First-principles data

ZrSiCSn, sheet by GGA-PBE → average distance from each atom to its closest neighbor 2.173 Å, thickness between the outermost atoms 4.880 Å, unit cell dimension a 3.025 Å, b lattice parameter 3.189 Å, mean Zr-site bond distance (CN = 6) 3.005 Å